Simulation summary

Mg5Au4Al (P4/mmm) / r2SCAN / density of states at the Fermi energy 0.30 per eV per atom
Fe3NiAs8 (P2/m, no. 10) / r2SCAN / density of states at the Fermi energy 0.22 per eV per atom
Ba2Ru4Ge3As (Amm2) / r2SCAN / density of states at the Fermi energy 0.52 per eV per atom
LaY2Co6 (P6/mmm, no. 191) / r2SCAN / density of states at the Fermi energy 0.26 per eV per atom
PdCu6 (R-3m, no. 166) / r2SCAN / density of states at the Fermi energy 0.29 per eV per atom
FePt3Ga (C2/c, no. 15) / r2SCAN / density of states at the Fermi energy 0.41 per eV per atom
SrY4Zn5 (P4/mmm, no. 123) / r2SCAN / density of states at the Fermi energy 0.83 per eV per atom
Ca2FeO4 (I41/acd, no. 142) / r2SCAN+U / density of states at the Fermi energy 0.096 per eV per atom
Mg4Pd3Au2 (C2/m, no. 12) / r2SCAN / density of states at the Fermi energy 0.27 per eV per atom
Sc3Hf2 (C2/c, no. 15) / r2SCAN / density of states at the Fermi energy 1.34 per eV per atom
PtIn10Se10 (Pbam) / r2SCAN+rVV10 / density of states at the Fermi energy 0.025 per eV per atom
η-carbide-type W3Fe3N / r2SCAN / density of states at the Fermi energy 0.75 per eV per atom
Sr2Pt2Al (Fdd2, no. 43) / r2SCAN / density of states at the Fermi energy 0.46 per eV per atom
Sr3Mg4Au4 (Immm, no. 71) / r2SCAN / density of states at the Fermi energy 0.42 per eV per atom
CaMn8S16 (P-3m1) / r2SCAN+rVV10 / density of states at the Fermi energy 0.26 per eV per atom
ZrGeTe (P4/nmm) / r2SCAN / density of states at the Fermi energy 0.22 per eV per atom
Ti4CAs2N (P-3m1) / r2SCAN / density of states at the Fermi energy 0.50 per eV per atom
Ba2Pd5In4 (Fmmm, no. 69) / r2SCAN / density of states at the Fermi energy 0.43 per eV per atom
LaCoPdSi2 (I-4m2, no. 119) / r2SCAN / density of states at the Fermi energy 0.40 per eV per atom
Zr6RhSe2 (P-62m) / r2SCAN / density of states at the Fermi energy 0.55 per eV per atom
HoV6Sn6 (P6/mmm, no. 191) / r2SCAN / density of states at the Fermi energy 0.30 per eV per atom
Mn2Pd8Zn (C2/m, no. 12) / r2SCAN / density of states at the Fermi energy 0.48 per eV per atom
SrPd3Zn2 (P6/mmm) / r2SCAN / density of states at the Fermi energy 0.27 per eV per atom
Cu6ZnIn (Pmm2, no. 25) / r2SCAN / density of states at the Fermi energy 0.28 per eV per atom